DFT results

adsorbed CH3CCHCCH3 on Co/Si-terminated CoSi2(110) | rev-vdW-DF2 | nearest-neighbour C_ads–Si_surf distance: 1.88 Å | nearest-neighbour C_ads–Co_surf distance: 2.10 Å | longest C-C bond length in the adsorbate: 1.51 Å